Simulation summary

Calculations on Re_3/Si(100)-p(2×2), clean, asymmetric dimers (putative ground state, reactive adsorption included) with rev-vdW-DF2 (remark: the same calculation in r2SCAN+rVV10 missed its lab check; an atom lies within the surface; the lowest form lies wholly beneath the top layer; another search's cluster is lower in this method; it reacts with the surface, and a lower structure may well be missing) yield an E_b = [n E_adatom/slab − E_cluster/slab − (n − 1) E_slab]/n of -0.73 eV, an energy per metal atom referenced to the bulk phase of the metal of 1.10 eV and an E_bind per atom, free-atom reference (positive = stable) of 6.98 eV. Calculations on a ferroelectric o-phase (Pca21) HfO2 (111) layer between two grounded Ru (0001) contacts (6 cation planes thick, hcp Ru strained to fit the film, abrupt single-domain model, polarization counted from cubic fluorite, with 1/2 O removed for each outermost cation at its top interface, polarized away from the top interface, at the interface that the polarization points away from) with r2SCAN+rVV10 (remark: not checked against measurements) yield an interface distance d from the film's terminal cations to the electrode's first atomic layer of 2.58 Å, a vertical buckling in the electrode's terminating layer at the interface of 0.16 Å, a Bader charge per unit area of the electrode half nearer the interface of -2.39 e/nm², an average Bader charge per O atom in the film's outermost O layer of -1.26 e and a maximum protrusion of film oxygen beyond the film's outermost cations of 0.53 Å. Calculations on Co substituting for Mo at the coincidence interface of tetragonal MoSi2(110) with Ti-terminated TiN(111) (one solute atom per 0.71 nm², matched at 4:9 surface cells, rotated by 0.1°, TiN strained by 0.9% and 0.6%) with RPBE (remark: the same calculation in r2SCAN missed its lab check; an idealized interface, with no sites tried inside the TiN; the conductor would break within itself first) yield a Δ(2γ_int) per solute atom in the Rice-Wang model, solute on the MoSi2 fracture surface (negative = embrittling) of -0.48 eV. Calculations on the gas-phase protolysis SiBr2(NH2)2 + NH3 → SiBr(NH2)3 + HBr with r2SCAN-D4//ωB97X-D3(BJ) yield an enthalpy of reaction at 298 K of 27.1 kJ/mol. Calculations on the band of the Si-N stretch of NH2 bonded to Si (mixed with the motion of the slab's own bonds; 4 modes per cell) at the reacting site before the step N-H* + HfCl4 → N-HfCl3* + HCl on amorphous Si3N4 with 4.3 NH2 and 4.3 NH per nm² (1.2 nm² cell) with r2SCAN+rVV10 (remark: not checked against measurements; one small patch, and a learned potential made the glass) yield a surface-normal component of the infrared intensity per cell of 46 km/mol. Calculations on gold interstitial migration in ZrSiO4 [I41/amd] (path: the lowest for long-range travel along one line, charge +1) with DFT (PBEsol) (remark: not checked against measurements) yield a migration energy of 0.19 eV, a migration volume (positive if pressure raises the barrier) of -0.2 Å³, a strain derivative of the migration barrier for biaxial strain in the (001) plane (tensile positive) of -11 meV/% and a strain coefficient of the migration energy under uniaxial tension along [100] of -5 meV/%. Calculations on a single W adatom on N-covered Cu(100) (θ_N = 0.25 ML) with RPBE (remark: the same calculation in r2SCAN+rVV10 missed its lab check on metal adatoms; the adatom is metastable, as it's lower once it enters or rearranges the surface; the added element's arrangement is assumed) yield an adsorption energy relative to the free atom (negative = bound) of -6.579 eV. With DFT (LDA), we obtain for (Na, Ta) co-substituted perovskite CaTiO3 (1 Na on Ca sites and 1 Ta on Ti sites per 8 formula units) (P1, one SQS, σ_ij = 0, pseudocubic frame with a ≤ b ≤ c) (remark: not checked against measurements) an a-axis length of 3.771 Å, a cell length b of 3.781 Å, a cell parameter along the c axis of 3.785 Å and a unit-cell volume per formula unit (V/Z) of 53.96 Å³.